First-principles data

HfAl2Si(101) slab in I4/mmm, tetragonal by r2SCAN → workfunction 4.28 eV
Ni4Bi3(021) slab in Cmcm, orthorhombic, no spin by r2SCAN+rVV10 → workfunction 4.24 eV
Ni4SiB(114) slab in Pnma, orthorhombic, no spin by r2SCAN → workfunction 5.13 eV
FeB-type HfB in Pnma, (102) surface by r2SCAN → workfunction 4.06 eV
Sc3ON(10-10) slab in R-3, rhombohedral by r2SCAN → workfunction 3.12 eV
BiScSe(110) slab in P4/nmm, tetragonal by r2SCAN+rVV10 → workfunction 3.85 eV
LiSr2Ge3 in Fddd, (111) surface by r2SCAN+rVV10 → workfunction 3.00 eV
Li5CaLaTe2(001) slab in P4/nmm, tetragonal by r2SCAN → workfunction 3.29 eV
Sc2B3O(0001) slab in R-3m, rhombohedral by r2SCAN → workfunction 5.64 eV
Sc2B2Se(01-18) slab in R-3m, rhombohedral by r2SCAN → workfunction 4.18 eV
Li2Pd2H3 in Cmmm, (311) surface by r2SCAN → workfunction 4.04 eV
Pd3Si2 in P21/m, (10-1) surface by r2SCAN → workfunction 4.80 eV
Li2MgGa(110) slab in F-43m, cubic by r2SCAN → workfunction 3.85 eV
TiNbRu2 in Fm-3m, (111) surface by PBEsol → workfunction 3.82 eV
Y4BiO4Te(103) slab in P4/mmm, tetragonal by r2SCAN → workfunction 3.29 eV
Sn2SbO6(110) slab in P4_2/mnm, tetragonal by r2SCAN → workfunction 5.05 eV